Computed values

formula; space group; system; method; remark; result
NbRuN2; Pmc21, No. 26; -; SevenNet-0 (machine-learned potential); -; ΔHf -0.2 eV atom⁻¹
Al3P2Sb; I-4m2, No. 119; -1% uniaxial strain along [001]; PET-MAD-S 1.6+D3(BJ) (machine-learned potential); -; "average κL at 300 K 32.44 W/mK; 300 K lattice thermal conductivity (LTC) transverse to the c axis 37.61 W/mK; κl,avg (300 K, no isotope scattering) 32.88 W/mK"
ZrNb2C2; Immm; -; GGA-PBEsol; without LO-TO splitting; highest Γ-point phonon frequency 626 cm⁻¹
Ba2TiPtO6; Fm-3m, No. 225; -; GGA-PBEsol; -; "modulus of rigidity (Hill average) 95.94 GPa; E_Hill 244.7 GPa; c11 314.6 GPa; c12 115.1 GPa; c44 93.49 GPa"
CdZn2S3; Cc, No. 9; -; r2SCAN meta-GGA; -; ω_max(Γ) of the simulation cell 327.7 cm⁻¹
SrCu2O2; I41/amd, No. 141; -1% uniaxial strain along [001]; r2SCAN+D4; -; static dielectric constant 14
Mg2Sn2P3As; C2; +1.5% biaxial strain in the (001) plane; GGA-PBEsol; without LO-TO splitting; highest Γ-point phonon frequency 346 cm⁻¹
In2Ga4N4SbAs; C2, No. 5; -; PET-OMat-S (machine-learned potential); -; ω_max(Γ) of the simulation cell 662.4 cm⁻¹
Be2CdHgSe4; I-4, No. 82; -; HSE06 hybrid DFT; -; mean atomic volume 22 Å³ per atom
NaIrSe2; R3m, No. 160; -; PET-MAD-S 1.6 (machine-learned potential); -; mean atomic volume 21 Å³ per atom
Pt2CuZn; I4/mmm; -; r2SCAN meta-GGA; -; ΔHf -0.4 eV atom⁻¹
half-Heusler MgPtSb; F-43m, No. 216; -1% biaxial strain in the (110) plane; GGA-PBEsol; without LO-TO splitting; highest Γ-point phonon frequency 249 cm⁻¹
Ba2SeH2; I4/mmm, No. 139; -; PET-OMat-S+D3(BJ) (machine-learned potential); -; ΔHf -1.1 eV atom⁻¹
SrLaF5; C2/c; -; HSE06 hybrid DFT; -; calculated band gap Eg 9.1 eV
GaAl2B2Sb5; R3m; -0.5% uniaxial strain along [0001]; GGA-PBEsol; -; calculated band gap Eg 0.0 eV
Sc4Zn3Si; R-3m, No. 166; -; DFT-LDA; -; DOS near EF (about ±0.2 eV) 0.715 states/eV per atom